Computed values

As measured, unstrained KCu4Se3 (P4/mmm) has a = 4.019, c = 9.72 Å. Calculations on KCu4Se3 [P4/mmm, #123] (under uniaxial strain of -1.2% in the [100] direction) with DFT (r2SCAN) yield a c lattice constant of 9.944 Å, a mass density of 5.697 g/cm³, a mean NN distance of 2.553 Å, a min. Cu–1NN distance of 2.410 Å, a distance from Cu to its farthest first-shell neighbor of 2.788 Å and a mean transverse strain ε_trans of 0.363 %.